| compound | space group | system | functional | defect formation energy [eV] |
|---|---|---|---|---|
| CaRuO4 | Pbcn | neutral O vacancy, O-rich | DFT (r2SCAN) | 1.99 |
| Cs4Na3CaAu8 | #6 | neutral sodium-site vacancy (VNa), Na-rich | DFT (r2SCAN) | 0.96 |
| SrNb8O14 | #55 | neutral oxygen-site vacancy (VO), O-rich | DFT (r2SCAN) | 5.12 |
| KPd2Se3 | #164 | neutral selenium-site vacancy (VSe), Se-rich | DFT (r2SCAN) | 2.12 |
| Ca2FeAlO5 | Ima2 | neutral Al vacancy, Al-rich | DFT (r2SCAN) | 8.65 |
| FeSc3O6 | R-3 | neutral O vacancy, O-rich | DFT (r2SCAN) | 5.19 |
| ScNbGe | #129 | neutral niobium-site vacancy (VNb), Nb-rich | DFT (r2SCAN) | 2.19 |
| Y6Pd2Zn | Immm | neutral Zn vacancy, Zn-rich | DFT (r2SCAN) | 1.55 |